| formula | case | functional | E_vac − E_CBM [eV] |
|---|---|---|---|
| BiSbS3 | sheet | TPSS | 4.27 |
| TeI | sheet, -1.5% biaxial strain in its plane | HSE06@PBE | 4.27 |